amorphous Si84Ba6Al5B5 oxynitride with 22% N by r2SCAN+rVV10 (remark: a learned potential made the glass) => average Z*(Al) 2.66 e, average Z*(B) 2.01 e, average Z*(Ba) 2.59 e, average Z*(N) -1.99 e, average Z*(O) -1.71 e, average Z*(Si) 3.13 e
amorphous Sn46In27Hf16Ga11 oxide by r2SCAN+rVV10 (remark: a learned potential made the glass) => average Z*(Ga) 3.12 e, average Z*(Hf) 4.84 e, average Z*(In) 3.38 e, average Z*(O) -2.16 e, average Z*(Sn) 4.08 e
amorphous 74HfO<sub>2</sub>·26SrO by r2SCAN+rVV10 (remark: a learned potential made the glass) => average Z*(Hf) 4.72 e, average Z*(O) -2.40 e, average Z*(Sr) 2.61 e
a-Si<sub>0.87</sub>Al<sub>0.13</sub>O<sub>0.578</sub>N<sub>0.904</sub> by r2SCAN+rVV10 (remark: a learned potential made the glass) => average Z*(Al) 2.79 e, average Z*(N) -2.29 e, average Z*(O) -1.93 e, average Z*(Si) 3.26 e